[HSE06 on r²SCAN geometries] amorphous multicomponent oxide with In, Ga and Zn cations in a mole ratio of 1:4:1, O atom (bonded to 3 Ga at 1.86 to 2.02 Å), melt-quench model no. 1, without defects (remark: such values missed their lab check; a learned potential made the glass): ¹⁷O NMR quadrupolar coupling parameter C_Q = 4.98 MHz